Calculated properties

- Ag1 Bi1 In2 Ni1 Sb1 (#5), pressurized to 8 GPa: GGA-PBEsol calculated band gap 0.0 eV
- Sr2LuAsO6 (C2/m): r2SCAN0 calculated band gap 6.8 eV